Calculated properties

Ir atom occupying an Ta site in amorphous Ta₂N, mean over sites by PBEsol on r²SCAN geometries (remark: not checked against measurements; a learned potential made the glass) → energy of substitution with Ir and Ta chemical potentials taken from the bulk elements 1.43 eV